Relaxed structures from a DFT study of an adlayer of dmap on Al-terminated Ni2Al3(10-11)

They can include metastable forms and reference structures, such as a clean host or a free molecule. Learned potentials proposed many of the starting structures, and made any amorphous part.

A slab (Al60C5H12NNi30O), relaxed in rev-vdW-DF2 with the first 50 atoms held:
109
Lattice="11.7163 0 0 -5.5533 10.3166 0 0 0 30" pbc="T T F"
Al 5.361 1.13 6
Al 1.908 3.193 6
Al -1.546 5.256 6
Al 6.716 7.32 6
Al 3.262 9.383 6
Al 2.685 0.572 6.107
Al 8.154 1.882 6.054
Al -0.769 2.635 6.107
Al 4.7 3.946 6.054
Al 7.493 4.698 6.107
Al 1.246 6.009 6.054
Al 4.039 6.762 6.107
Al -2.208 8.072 6.054
Al 0.585 8.825 6.107
Al 6.055 10.136 6.054
Ni 9.837 0.777 7.418
Ni 6.383 2.841 7.418
Ni 2.929 4.904 7.418
Ni -0.524 6.967 7.418
Ni -3.978 9.031 7.418
Ni 7.162 0.221 7.528
Ni 3.708 2.284 7.528
Ni 0.254 4.348 7.528
Ni -3.2 6.411 7.528
Ni 5.063 8.474 7.528
Al 2.598 0.427 8.839
Al -0.856 2.49 8.839
Al 7.407 4.553 8.839
Al 3.953 6.617 8.839
Al 0.499 8.68 8.839
Al 5.391 1.179 8.892
Al 8.184 1.932 8.946
Al 1.937 3.243 8.892
Al 4.73 3.995 8.946
Al -1.517 5.306 8.892
Al 1.276 6.059 8.946
Al 6.746 7.369 8.892
Al -2.178 8.122 8.946
Al 3.292 9.433 8.892
Al 6.085 10.185 8.946
Ni 7.074 0.074 10.257
Ni 3.62 2.138 10.257
Ni 0.166 4.201 10.257
Ni -3.287 6.264 10.257
Ni 4.975 8.328 10.257
Ni 0.945 1.582 10.366
Ni 9.207 3.645 10.366
Ni 5.753 5.708 10.366
Ni 2.299 7.771 10.366
Ni -1.155 9.835 10.366
Al 8.106 1.819 11.642
Al -2.251 7.994 11.64
Al 6.004 10.04 11.649
Al 2.622 0.451 11.722
Al 5.432 1.232 11.746
Al -0.835 2.536 11.725
Al 1.978 3.29 11.709
Al 4.649 3.855 11.69
Al 7.395 4.555 11.706
Al 1.193 5.905 11.683
Al 3.984 6.644 11.726
Al 0.498 8.696 11.707
Al 3.312 9.494 11.735
Al -1.5 5.358 11.787
Al 6.777 7.395 11.78
Ni 0.836 1.408 13.141
Ni 2.212 7.619 13.114
Ni 9.878 0.869 13.236
Ni 9.121 3.466 13.22
Ni 2.99 4.964 13.182
Ni -1.287 9.633 13.229
Ni 6.402 2.977 13.345
Ni 5.611 5.527 13.291
Ni -0.412 7.043 13.34
Ni -3.937 9.105 13.279
Al 5.271 1.163 14.403
Al 7.955 1.579 14.392
Al 1.863 3.211 14.354
Al 7.65 4.911 14.387
Al -2.429 7.662 14.376
Al 0.675 8.957 14.433
Al 3.311 9.354 14.409
Al 2.677 0.644 14.486
Al -0.74 2.602 14.527
Al -1.349 5.163 14.492
Al 6.571 7.378 14.474
Al 5.929 9.971 14.467
Al 1.311 5.898 14.624
Al 3.935 6.758 14.585
Al 4.527 3.794 14.664
O 2.664 6.312 15.976
N 4.541 4.027 16.928
H 5.55 5.91 16.962
H 5.742 2.282 17.077
H 2.45 3.826 17.077
H 6.599 4.482 17.065
H 3.983 1.996 17.198
C 2.833 5.937 17.345
C 5.639 4.905 17.394
C 4.799 2.673 17.485
C 3.234 4.471 17.511
H 0.724 5.557 17.692
H 3.618 6.593 17.766
H 1.235 7.244 17.974
C 1.53 6.192 18.096
H 5.635 4.971 18.499
H 4.87 2.73 18.587
H 3.274 4.265 18.599
H 1.638 5.978 19.169

A slab (Al60C5H12NNi30O), relaxed in rev-vdW-DF2 with the first 50 atoms held:
109
Lattice="11.7163 0 0 -5.5533 10.3166 0 0 0 30" pbc="T T F"
Al 5.361 1.13 6
Al 1.908 3.193 6
Al -1.546 5.256 6
Al 6.716 7.32 6
Al 3.262 9.383 6
Al 2.685 0.572 6.107
Al 8.154 1.882 6.054
Al -0.769 2.635 6.107
Al 4.7 3.946 6.054
Al 7.493 4.698 6.107
Al 1.246 6.009 6.054
Al 4.039 6.762 6.107
Al -2.208 8.072 6.054
Al 0.585 8.825 6.107
Al 6.055 10.136 6.054
Ni 9.837 0.777 7.418
Ni 6.383 2.841 7.418
Ni 2.929 4.904 7.418
Ni -0.524 6.967 7.418
Ni -3.978 9.031 7.418
Ni 7.162 0.221 7.528
Ni 3.708 2.284 7.528
Ni 0.254 4.348 7.528
Ni -3.2 6.411 7.528
Ni 5.063 8.474 7.528
Al 2.598 0.427 8.839
Al -0.856 2.49 8.839
Al 7.407 4.553 8.839
Al 3.953 6.617 8.839
Al 0.499 8.68 8.839
Al 5.391 1.179 8.892
Al 8.184 1.932 8.946
Al 1.937 3.243 8.892
Al 4.73 3.995 8.946
Al -1.517 5.306 8.892
Al 1.276 6.059 8.946
Al 6.746 7.369 8.892
Al -2.178 8.122 8.946
Al 3.292 9.433 8.892
Al 6.085 10.185 8.946
Ni 7.074 0.074 10.257
Ni 3.62 2.138 10.257
Ni 0.166 4.201 10.257
Ni -3.287 6.264 10.257
Ni 4.975 8.328 10.257
Ni 0.945 1.582 10.366
Ni 9.207 3.645 10.366
Ni 5.753 5.708 10.366
Ni 2.299 7.771 10.366
Ni -1.155 9.835 10.366
Al 8.113 1.795 11.608
Al 4.644 3.852 11.64
Al -2.257 8.001 11.636
Al 6.007 10.068 11.638
Al -0.839 2.526 11.745
Al 7.432 4.57 11.705
Al -1.499 5.373 11.728
Al 1.198 5.919 11.66
Al 3.963 6.646 11.708
Al 0.512 8.694 11.725
Al 2.616 0.479 11.753
Al 5.419 1.212 11.764
Al 1.953 3.287 11.773
Al 6.771 7.415 11.755
Al 3.311 9.461 11.786
Ni 5.672 5.546 13.119
Ni 6.408 2.923 13.244
Ni 9.062 3.399 13.207
Ni 2.983 4.974 13.207
Ni 2.182 7.559 13.242
Ni -3.924 9.087 13.246
Ni -1.275 9.652 13.206
Ni 9.879 0.843 13.267
Ni 0.812 1.429 13.286
Ni -0.442 7.037 13.3
Al 7.88 1.473 14.309
Al -1.556 5.199 14.367
Al -2.367 7.766 14.413
Al 5.886 9.817 14.373
Al 5.218 1.185 14.465
Al 2.057 3.119 14.507
Al 4.617 3.821 14.455
Al 7.527 4.75 14.455
Al 1.125 5.698 14.504
Al 4.085 6.753 14.48
Al 6.709 7.275 14.462
Al 0.636 8.952 14.472
Al 3.282 9.303 14.499
Al 2.652 0.525 14.554
Al -0.814 2.627 14.593
O 1.453 4.355 15.863
H 9.062 1.431 16.833
N -0.846 2.542 16.812
H 8.858 3.217 16.846
H 11.166 0.457 16.99
H 0.957 1.411 16.968
H -1 4.625 17.049
C 9.455 2.378 17.233
C 1.102 4.18 17.244
C -0.078 1.389 17.337
C -0.366 3.811 17.441
H 1.749 3.372 17.634
H 0.791 6.296 17.614
H 2.468 5.736 17.857
C 1.411 5.468 17.997
H 9.387 2.357 18.336
H -0.082 1.397 18.443
H -0.548 3.731 18.531
H 1.215 5.359 19.074

A slab (Al60C5H12NNi30O), relaxed in rev-vdW-DF2 with the first 50 atoms held:
109
Lattice="11.7163 0 0 -5.5533 10.3166 0 0 0 30" pbc="T T F"
Al 5.361 1.13 6
Al 1.908 3.193 6
Al -1.546 5.256 6
Al 6.716 7.32 6
Al 3.262 9.383 6
Al 2.685 0.572 6.107
Al 8.154 1.882 6.054
Al -0.769 2.635 6.107
Al 4.7 3.946 6.054
Al 7.493 4.698 6.107
Al 1.246 6.009 6.054
Al 4.039 6.762 6.107
Al -2.208 8.072 6.054
Al 0.585 8.825 6.107
Al 6.055 10.136 6.054
Ni 9.837 0.777 7.418
Ni 6.383 2.841 7.418
Ni 2.929 4.904 7.418
Ni -0.524 6.967 7.418
Ni -3.978 9.031 7.418
Ni 7.162 0.221 7.528
Ni 3.708 2.284 7.528
Ni 0.254 4.348 7.528
Ni -3.2 6.411 7.528
Ni 5.063 8.474 7.528
Al 2.598 0.427 8.839
Al -0.856 2.49 8.839
Al 7.407 4.553 8.839
Al 3.953 6.617 8.839
Al 0.499 8.68 8.839
Al 5.391 1.179 8.892
Al 8.184 1.932 8.946
Al 1.937 3.243 8.892
Al 4.73 3.995 8.946
Al -1.517 5.306 8.892
Al 1.276 6.059 8.946
Al 6.746 7.369 8.892
Al -2.178 8.122 8.946
Al 3.292 9.433 8.892
Al 6.085 10.185 8.946
Ni 7.074 0.074 10.257
Ni 3.62 2.138 10.257
Ni 0.166 4.201 10.257
Ni -3.287 6.264 10.257
Ni 4.975 8.328 10.257
Ni 0.945 1.582 10.366
Ni 9.207 3.645 10.366
Ni 5.753 5.708 10.366
Ni 2.299 7.771 10.366
Ni -1.155 9.835 10.366
Al 8.104 1.787 11.648
Al 4.648 3.885 11.637
Al 6.01 10.058 11.639
Al 2.597 0.444 11.705
Al 5.411 1.242 11.732
Al -0.836 2.51 11.716
Al 7.43 4.602 11.73
Al -1.474 5.353 11.705
Al 1.199 5.913 11.69
Al 3.943 6.622 11.709
Al -2.263 7.967 11.685
Al 0.526 8.7 11.716
Al 1.972 3.287 11.768
Al 6.763 7.422 11.786
Al 3.321 9.455 11.79
Ni -1.244 9.688 13.104
Ni 0.816 1.384 13.221
Ni 6.424 2.932 13.23
Ni 9.095 3.467 13.153
Ni 5.666 5.53 13.223
Ni -0.464 7.029 13.179
Ni 9.882 0.849 13.282
Ni 2.945 5.038 13.331
Ni 2.159 7.588 13.294
Ni -3.859 9.105 13.343
Al -1.614 5.293 14.345
Al 2.769 0.708 14.435
Al 5.395 1.112 14.406
Al 1.816 3.232 14.445
Al 4.497 3.642 14.378
Al 4.195 6.968 14.395
Al 5.847 9.73 14.374
Al 8.015 1.692 14.457
Al -0.767 2.716 14.467
Al 7.51 4.652 14.539
Al 6.929 7.22 14.487
Al 0.502 8.848 14.547
Al 3.144 9.425 14.498
Al -2.125 7.98 14.638
Al 1.065 5.856 14.668
O -0.732 8.385 15.947
N 1.111 6.089 16.948
H 2.727 4.713 16.962
H 3.211 6.434 16.975
H 1.671 8.097 17.072
H -0.836 5.255 17.179
H 0.495 4.095 17.282
C -0.447 8.195 17.333
C 2.485 5.705 17.366
C 0.888 7.457 17.516
C 0.18 5.109 17.56
H -2.104 6.78 17.574
H -0.22 9.195 17.763
H -2.459 8.452 18.038
C -1.683 7.673 18.056
H 2.555 5.685 18.469
H 1.088 7.407 18.605
H 0.19 5.216 18.661
H -1.457 7.439 19.107

A slab (Al60C5H12NNi30O), relaxed in rev-vdW-DF2 with the first 50 atoms held:
109
Lattice="11.7163 0 0 -5.5533 10.3166 0 0 0 30" pbc="T T F"
Al 5.361 1.13 6
Al 1.908 3.193 6
Al -1.546 5.256 6
Al 6.716 7.32 6
Al 3.262 9.383 6
Al 2.685 0.572 6.107
Al 8.154 1.882 6.054
Al -0.769 2.635 6.107
Al 4.7 3.946 6.054
Al 7.493 4.698 6.107
Al 1.246 6.009 6.054
Al 4.039 6.762 6.107
Al -2.208 8.072 6.054
Al 0.585 8.825 6.107
Al 6.055 10.136 6.054
Ni 9.837 0.777 7.418
Ni 6.383 2.841 7.418
Ni 2.929 4.904 7.418
Ni -0.524 6.967 7.418
Ni -3.978 9.031 7.418
Ni 7.162 0.221 7.528
Ni 3.708 2.284 7.528
Ni 0.254 4.348 7.528
Ni -3.2 6.411 7.528
Ni 5.063 8.474 7.528
Al 2.598 0.427 8.839
Al -0.856 2.49 8.839
Al 7.407 4.553 8.839
Al 3.953 6.617 8.839
Al 0.499 8.68 8.839
Al 5.391 1.179 8.892
Al 8.184 1.932 8.946
Al 1.937 3.243 8.892
Al 4.73 3.995 8.946
Al -1.517 5.306 8.892
Al 1.276 6.059 8.946
Al 6.746 7.369 8.892
Al -2.178 8.122 8.946
Al 3.292 9.433 8.892
Al 6.085 10.185 8.946
Ni 7.074 0.074 10.257
Ni 3.62 2.138 10.257
Ni 0.166 4.201 10.257
Ni -3.287 6.264 10.257
Ni 4.975 8.328 10.257
Ni 0.945 1.582 10.366
Ni 9.207 3.645 10.366
Ni 5.753 5.708 10.366
Ni 2.299 7.771 10.366
Ni -1.155 9.835 10.366
Al 1.214 5.936 11.642
Al 6.007 10.06 11.639
Al 2.608 0.459 11.721
Al 5.413 1.236 11.711
Al 8.088 1.786 11.684
Al -0.841 2.497 11.706
Al 1.965 3.304 11.745
Al 4.646 3.856 11.691
Al 7.415 4.594 11.727
Al -1.471 5.353 11.732
Al 3.959 6.606 11.705
Al -2.268 7.982 11.65
Al 0.529 8.719 11.723
Al 6.752 7.408 11.782
Al 3.329 9.473 11.787
Ni 9.114 3.496 13.112
Ni -1.256 9.657 13.14
Ni 0.828 1.369 13.229
Ni 6.407 2.922 13.184
Ni -0.462 7.048 13.234
Ni 2.183 7.611 13.222
Ni 9.853 0.911 13.338
Ni 3.041 4.985 13.345
Ni 5.662 5.495 13.294
Ni -3.93 9.101 13.277
Al 5.395 1.1 14.358
Al -0.696 2.778 14.432
Al 1.978 3.129 14.4
Al -1.599 5.288 14.402
Al 1.071 5.688 14.392
Al 4.157 7.003 14.383
Al 5.8 9.741 14.372
Al 2.751 0.599 14.485
Al 6.843 7.215 14.475
Al -2.29 7.886 14.47
Al 0.543 8.836 14.524
Al 3.09 9.512 14.494
Al 8.028 1.88 14.62
Al 7.538 4.597 14.591
Al 4.646 3.72 14.666
O 7.765 3.249 15.975
N 4.826 3.846 16.928
H 5.896 5.691 16.919
H 5.628 1.928 17.093
H 2.713 4.006 17.07
H 4.135 5.833 17.078
H 3.347 2.34 17.193
C 7.36 3.171 17.344
C 5.011 5.243 17.385
C 5.852 2.923 17.515
C 3.522 3.385 17.481
H 7.797 2.236 17.749
H 7.767 5.301 17.671
H 9.076 4.204 18.126
C 7.983 4.325 18.126
H 5.101 5.282 18.486
H 5.666 2.866 18.607
H 3.531 3.476 18.582
H 7.632 4.333 19.169

A slab (Al60C5H12NNi30O), relaxed in rev-vdW-DF2 with the first 50 atoms held:
109
Lattice="11.7163 0 0 -5.5533 10.3166 0 0 0 30" pbc="T T F"
Al 5.361 1.13 6
Al 1.908 3.193 6
Al -1.546 5.256 6
Al 6.716 7.32 6
Al 3.262 9.383 6
Al 2.685 0.572 6.107
Al 8.154 1.882 6.054
Al -0.769 2.635 6.107
Al 4.7 3.946 6.054
Al 7.493 4.698 6.107
Al 1.246 6.009 6.054
Al 4.039 6.762 6.107
Al -2.208 8.072 6.054
Al 0.585 8.825 6.107
Al 6.055 10.136 6.054
Ni 9.837 0.777 7.418
Ni 6.383 2.841 7.418
Ni 2.929 4.904 7.418
Ni -0.524 6.967 7.418
Ni -3.978 9.031 7.418
Ni 7.162 0.221 7.528
Ni 3.708 2.284 7.528
Ni 0.254 4.348 7.528
Ni -3.2 6.411 7.528
Ni 5.063 8.474 7.528
Al 2.598 0.427 8.839
Al -0.856 2.49 8.839
Al 7.407 4.553 8.839
Al 3.953 6.617 8.839
Al 0.499 8.68 8.839
Al 5.391 1.179 8.892
Al 8.184 1.932 8.946
Al 1.937 3.243 8.892
Al 4.73 3.995 8.946
Al -1.517 5.306 8.892
Al 1.276 6.059 8.946
Al 6.746 7.369 8.892
Al -2.178 8.122 8.946
Al 3.292 9.433 8.892
Al 6.085 10.185 8.946
Ni 7.074 0.074 10.257
Ni 3.62 2.138 10.257
Ni 0.166 4.201 10.257
Ni -3.287 6.264 10.257
Ni 4.975 8.328 10.257
Ni 0.945 1.582 10.366
Ni 9.207 3.645 10.366
Ni 5.753 5.708 10.366
Ni 2.299 7.771 10.366
Ni -1.155 9.835 10.366
Al 4.662 3.87 11.629
Al 1.207 5.924 11.633
Al -2.264 7.986 11.647
Al 6.015 10.065 11.641
Al 2.605 0.442 11.706
Al 5.4 1.234 11.743
Al 8.087 1.775 11.704
Al -0.857 2.49 11.705
Al 7.42 4.587 11.728
Al -1.479 5.339 11.74
Al 3.967 6.629 11.714
Al 0.531 8.732 11.744
Al 3.343 9.487 11.735
Al 1.961 3.278 11.786
Al 6.758 7.413 11.786
Ni 0.84 1.386 13.228
Ni 6.479 2.891 13.202
Ni 9.086 3.485 13.17
Ni -0.487 7.034 13.217
Ni 2.174 7.588 13.196
Ni -1.253 9.648 13.185
Ni 3.001 4.983 13.279
Ni 5.634 5.509 13.253
Ni -3.944 9.132 13.28
Ni 9.816 0.929 13.365
Al 4.538 3.53 14.338
Al 2.825 0.696 14.43
Al 5.6 0.998 14.403
Al -0.7 2.782 14.401
Al -1.59 5.279 14.413
Al 1.07 5.714 14.397
Al 4.094 6.941 14.433
Al -2.359 7.834 14.439
Al 3.013 9.523 14.362
Al 5.781 9.793 14.368
Al 1.909 3.177 14.502
Al 6.734 7.285 14.493
Al 7.491 4.713 14.554
Al 0.512 8.724 14.577
Al 8.126 1.967 14.947
O 7.62 3.556 16.007
H 10.646 1.146 17.027
H 3.539 9.689 17.071
N 8.563 1.415 17.216
H 10.143 2.844 17.228
H 1.803 9.999 17.349
C 7.601 3.68 17.426
H 6.406 5.485 17.478
C 8.373 0.008 17.61
C 9.945 1.812 17.551
H 5.46 3.975 17.584
H 8.524 4.204 17.749
H 6.589 1.818 17.767
C 7.587 2.251 17.948
C 6.392 4.47 17.9
H 10.121 1.734 18.641
H 2.987 10.202 18.697
H 7.791 2.223 19.037
H 6.391 4.554 18.998

A slab (Al60C10H24N2Ni30O2), relaxed in rev-vdW-DF2 with the first 50 atoms held:
128
Lattice="11.7163 0 0 -5.5533 10.3166 0 0 0 30" pbc="T T F"
Al 5.361 1.13 6
Al 1.908 3.193 6
Al -1.546 5.256 6
Al 6.716 7.32 6
Al 3.262 9.383 6
Al 2.685 0.572 6.107
Al 8.154 1.882 6.054
Al -0.769 2.635 6.107
Al 4.7 3.946 6.054
Al 7.493 4.698 6.107
Al 1.246 6.009 6.054
Al 4.039 6.762 6.107
Al -2.208 8.072 6.054
Al 0.585 8.825 6.107
Al 6.055 10.136 6.054
Ni 9.837 0.777 7.418
Ni 6.383 2.841 7.418
Ni 2.929 4.904 7.418
Ni -0.524 6.967 7.418
Ni -3.978 9.031 7.418
Ni 7.162 0.221 7.528
Ni 3.708 2.284 7.528
Ni 0.254 4.348 7.528
Ni -3.2 6.411 7.528
Ni 5.063 8.474 7.528
Al 2.598 0.427 8.839
Al -0.856 2.49 8.839
Al 7.407 4.553 8.839
Al 3.953 6.617 8.839
Al 0.499 8.68 8.839
Al 5.391 1.179 8.892
Al 8.184 1.932 8.946
Al 1.937 3.243 8.892
Al 4.73 3.995 8.946
Al -1.517 5.306 8.892
Al 1.276 6.059 8.946
Al 6.746 7.369 8.892
Al -2.178 8.122 8.946
Al 3.292 9.433 8.892
Al 6.085 10.185 8.946
Ni 7.074 0.074 10.257
Ni 3.62 2.138 10.257
Ni 0.166 4.201 10.257
Ni -3.287 6.264 10.257
Ni 4.975 8.328 10.257
Ni 0.945 1.582 10.366
Ni 9.207 3.645 10.366
Ni 5.753 5.708 10.366
Ni 2.299 7.771 10.366
Ni -1.155 9.835 10.366
Al 1.205 5.946 11.646
Al 2.602 0.471 11.727
Al 5.431 1.24 11.694
Al 8.105 1.788 11.692
Al -0.844 2.478 11.703
Al 4.643 3.854 11.684
Al 7.424 4.6 11.721
Al 3.959 6.611 11.704
Al 6.752 7.421 11.729
Al -2.278 7.976 11.677
Al 0.527 8.709 11.715
Al 5.997 10.051 11.692
Al 1.953 3.308 11.752
Al -1.465 5.356 11.758
Al 3.33 9.483 11.769
Ni 9.116 3.516 13.126
Ni -1.25 9.686 13.091
Ni 6.426 2.928 13.17
Ni 2.191 7.6 13.218
Ni -3.948 9.102 13.188
Ni 0.842 1.354 13.298
Ni 3.028 4.989 13.343
Ni 5.666 5.493 13.251
Ni -0.491 7.101 13.309
Ni 9.909 0.913 13.399
Al 5.367 1.143 14.324
Al -0.658 2.891 14.381
Al 2.05 3.083 14.397
Al -1.693 5.398 14.442
Al 1.022 5.642 14.377
Al 4.176 6.978 14.385
Al 6.87 7.215 14.369
Al 3.175 9.477 14.442
Al 0.594 8.91 14.482
Al 2.752 0.489 14.573
Al 8.03 1.863 14.616
Al 4.665 3.755 14.647
Al 7.513 4.584 14.597
Al -2.294 8.093 14.623
Al 5.942 9.825 14.611
O 7.731 3.254 15.997
O -2.576 9.486 15.982
H 1.179 1.439 16.902
H 6.071 5.665 16.948
N 6.214 9.953 16.939
H -0.573 1.646 17.02
N 4.853 3.915 16.951
H 5.614 1.961 17.101
H 2.752 4.195 17.072
H 4.322 5.95 17.065
H 7.099 8.052 17.061
H 4.108 10.115 17.09
H 3.303 2.503 17.217
H 4.742 8.46 17.23
C -2.99 9.439 17.344
C 0.271 1.032 17.366
C 7.321 3.26 17.361
C 5.14 5.294 17.399
C 5.833 2.953 17.537
C 3.527 3.541 17.499
C -4.46 9.05 17.51
C 4.922 9.507 17.508
H -2.259 7.424 17.686
H 2.731 0.129 17.777
H 7.927 1.217 17.758
H 7.548 4.264 17.768
H 9.204 2.443 18.022
H -1.058 8.71 17.972
C 8.133 2.23 18.142
C -2.116 8.439 18.096
H 0.345 1.1 18.47
H 5.211 5.336 18.504
H 5.636 2.9 18.627
H 3.531 3.639 18.602
H -4.652 8.966 18.6
H 4.935 9.61 18.611
H 7.887 2.256 19.214
H -2.355 8.422 19.17

A slab (Al60C10H24N2Ni30O2), relaxed in rev-vdW-DF2 with the first 50 atoms held:
128
Lattice="11.7163 0 0 -5.5533 10.3166 0 0 0 30" pbc="T T F"
Al 5.361 1.13 6
Al 1.908 3.193 6
Al -1.546 5.256 6
Al 6.716 7.32 6
Al 3.262 9.383 6
Al 2.685 0.572 6.107
Al 8.154 1.882 6.054
Al -0.769 2.635 6.107
Al 4.7 3.946 6.054
Al 7.493 4.698 6.107
Al 1.246 6.009 6.054
Al 4.039 6.762 6.107
Al -2.208 8.072 6.054
Al 0.585 8.825 6.107
Al 6.055 10.136 6.054
Ni 9.837 0.777 7.418
Ni 6.383 2.841 7.418
Ni 2.929 4.904 7.418
Ni -0.524 6.967 7.418
Ni -3.978 9.031 7.418
Ni 7.162 0.221 7.528
Ni 3.708 2.284 7.528
Ni 0.254 4.348 7.528
Ni -3.2 6.411 7.528
Ni 5.063 8.474 7.528
Al 2.598 0.427 8.839
Al -0.856 2.49 8.839
Al 7.407 4.553 8.839
Al 3.953 6.617 8.839
Al 0.499 8.68 8.839
Al 5.391 1.179 8.892
Al 8.184 1.932 8.946
Al 1.937 3.243 8.892
Al 4.73 3.995 8.946
Al -1.517 5.306 8.892
Al 1.276 6.059 8.946
Al 6.746 7.369 8.892
Al -2.178 8.122 8.946
Al 3.292 9.433 8.892
Al 6.085 10.185 8.946
Ni 7.074 0.074 10.257
Ni 3.62 2.138 10.257
Ni 0.166 4.201 10.257
Ni -3.287 6.264 10.257
Ni 4.975 8.328 10.257
Ni 0.945 1.582 10.366
Ni 9.207 3.645 10.366
Ni 5.753 5.708 10.366
Ni 2.299 7.771 10.366
Ni -1.155 9.835 10.366
Al 6.02 10.07 11.642
Al 2.606 0.421 11.703
Al 5.394 1.227 11.74
Al 8.082 1.787 11.679
Al -0.826 2.518 11.716
Al 4.645 3.86 11.693
Al 7.41 4.595 11.725
Al -1.478 5.368 11.69
Al 1.198 5.914 11.691
Al 3.964 6.602 11.697
Al -2.272 7.982 11.684
Al 0.514 8.725 11.716
Al 1.977 3.295 11.765
Al 6.756 7.425 11.775
Al 3.347 9.486 11.751
Ni 9.114 3.495 13.095
Ni 2.213 7.644 13.118
Ni 0.84 1.406 13.226
Ni 6.411 2.911 13.192
Ni -0.482 7.054 13.162
Ni 9.87 0.913 13.303
Ni 5.654 5.486 13.293
Ni -3.881 9.116 13.33
Ni -1.242 9.615 13.259
Ni 3.004 5.041 13.391
Al -1.524 5.262 14.318
Al 2.832 0.791 14.382
Al 5.515 1.024 14.39
Al 1.82 3.292 14.436
Al 4.158 7.025 14.368
Al 6.861 7.215 14.441
Al 3.111 9.532 14.428
Al 5.823 9.757 14.363
Al -0.76 2.71 14.485
Al 8.066 1.908 14.629
Al 4.586 3.645 14.612
Al 7.559 4.623 14.566
Al 1.133 5.99 14.609
Al -2.246 7.869 14.643
Al 0.609 8.712 14.583
O 7.779 3.315 15.986
O 0.835 7.369 15.968
N 4.838 3.788 16.936
H 5.969 5.591 16.897
H -3.97 8.989 16.94
H -2.578 10.109 16.95
H 4.218 5.798 17.027
N -2.069 8.051 16.962
H 5.715 1.881 17.058
H 2.733 3.975 17.107
H -0.403 9.332 17.111
H 3.349 2.309 17.222
H -2.027 5.936 17.227
C 7.35 3.266 17.345
H 8.081 6.678 17.252
C 0.387 7.346 17.323
C 5.064 5.182 17.365
C -2.967 9.161 17.356
C 5.877 2.879 17.506
C 3.543 3.351 17.51
H 0.022 6.325 17.545
C -0.729 8.365 17.538
C -2.594 6.811 17.574
H 8.077 1.25 17.685
H 7.514 4.27 17.782
H 9.277 2.532 17.986
C 8.218 2.262 18.101
H 2.384 6.965 18.054
H 1.934 8.684 18.051
C 1.561 7.667 18.248
H 5.144 5.245 18.469
H -3.025 9.235 18.459
H 5.686 2.797 18.596
H 3.567 3.441 18.613
H -0.863 8.51 18.63
H -2.547 6.882 18.679
H 7.97 2.241 19.173
H 1.273 7.587 19.308

A slab (Al60C10H24N2Ni30O2), relaxed in rev-vdW-DF2 with the first 50 atoms held:
128
Lattice="11.7163 0 0 -5.5533 10.3166 0 0 0 30" pbc="T T F"
Al 5.361 1.13 6
Al 1.908 3.193 6
Al -1.546 5.256 6
Al 6.716 7.32 6
Al 3.262 9.383 6
Al 2.685 0.572 6.107
Al 8.154 1.882 6.054
Al -0.769 2.635 6.107
Al 4.7 3.946 6.054
Al 7.493 4.698 6.107
Al 1.246 6.009 6.054
Al 4.039 6.762 6.107
Al -2.208 8.072 6.054
Al 0.585 8.825 6.107
Al 6.055 10.136 6.054
Ni 9.837 0.777 7.418
Ni 6.383 2.841 7.418
Ni 2.929 4.904 7.418
Ni -0.524 6.967 7.418
Ni -3.978 9.031 7.418
Ni 7.162 0.221 7.528
Ni 3.708 2.284 7.528
Ni 0.254 4.348 7.528
Ni -3.2 6.411 7.528
Ni 5.063 8.474 7.528
Al 2.598 0.427 8.839
Al -0.856 2.49 8.839
Al 7.407 4.553 8.839
Al 3.953 6.617 8.839
Al 0.499 8.68 8.839
Al 5.391 1.179 8.892
Al 8.184 1.932 8.946
Al 1.937 3.243 8.892
Al 4.73 3.995 8.946
Al -1.517 5.306 8.892
Al 1.276 6.059 8.946
Al 6.746 7.369 8.892
Al -2.178 8.122 8.946
Al 3.292 9.433 8.892
Al 6.085 10.185 8.946
Ni 7.074 0.074 10.257
Ni 3.62 2.138 10.257
Ni 0.166 4.201 10.257
Ni -3.287 6.264 10.257
Ni 4.975 8.328 10.257
Ni 0.945 1.582 10.366
Ni 9.207 3.645 10.366
Ni 5.753 5.708 10.366
Ni 2.299 7.771 10.366
Ni -1.155 9.835 10.366
Al 8.12 1.825 11.65
Al 2.612 0.465 11.724
Al 5.449 1.238 11.722
Al -0.836 2.503 11.711
Al 1.962 3.286 11.726
Al 4.646 3.852 11.682
Al 7.409 4.577 11.711
Al 1.189 5.909 11.688
Al 3.98 6.648 11.724
Al 6.772 7.411 11.726
Al -2.269 7.974 11.688
Al 0.501 8.684 11.694
Al 3.316 9.511 11.722
Al 5.998 10.044 11.682
Al -1.488 5.355 11.807
Ni 2.209 7.613 13.118
Ni -1.252 9.68 13.118
Ni 0.856 1.372 13.25
Ni 9.121 3.5 13.207
Ni 2.993 4.954 13.186
Ni 5.611 5.53 13.249
Ni -3.965 9.111 13.186
Ni 9.934 0.882 13.318
Ni 6.43 2.976 13.317
Ni -0.446 7.098 13.393
Al 5.268 1.194 14.358
Al 7.972 1.577 14.395
Al -0.674 2.786 14.433
Al 2.003 3.122 14.369
Al 7.581 4.854 14.433
Al 6.608 7.37 14.369
Al 0.69 9 14.414
Al 3.362 9.331 14.358
Al -1.509 5.32 14.542
Al 2.721 0.47 14.584
Al 1.267 5.846 14.604
Al 3.932 6.745 14.585
Al -2.361 8.013 14.603
Al 4.594 3.831 14.657
Al 6.004 9.987 14.657
O 2.637 6.285 15.974
O -2.623 9.429 15.973
H 1.338 1.508 16.966
N 4.593 4.096 16.957
H 5.496 6.026 16.965
N 6.236 10.11 16.957
H 9.701 0.139 17.103
H -0.394 1.847 17.126
H 5.893 2.426 17.103
H 2.516 3.789 17.06
H 6.621 4.665 17.125
H 6.956 8.137 17.06
H 4.157 2.037 17.197
H 4.634 8.745 17.194
C 2.787 5.913 17.341
C -3.022 9.387 17.34
C 0.406 1.154 17.429
C 5.631 5.038 17.428
C 4.927 2.758 17.506
C 3.259 4.467 17.517
C -4.518 9.113 17.517
C 4.901 9.764 17.506
H 0.688 5.438 17.629
H -2.439 7.316 17.634
H 2.78 0.051 17.792
H 3.53 6.598 17.795
H 1.116 7.141 17.936
H -1.146 8.505 17.938
C 1.455 6.103 18.062
C -2.22 8.308 18.064
H 0.501 1.17 18.533
H 5.6 5.13 18.532
H 4.98 2.804 18.611
H 3.286 4.262 18.608
H -4.711 9.04 18.607
H 4.916 9.831 18.611
H 1.544 5.886 19.138
H -2.454 8.286 19.139
